Calculated properties

Crystal & Space group & Theory & States at the Fermi level [per eV per atom] \\
\hline
CaAuInGa & C2/m & r2SCAN meta-GGA & 0.28 \\
Ti$_6$Pd$_5$Sb & Cmmm & r2SCAN meta-GGA & 0.74 \\
TlSe-type In$_{0.5}$Ga$_{0.5}$Se & - & r2SCAN+rVV10 & 0.070 \\
YNi$_4$As & Cmmm & r2SCAN meta-GGA & 0.69 \\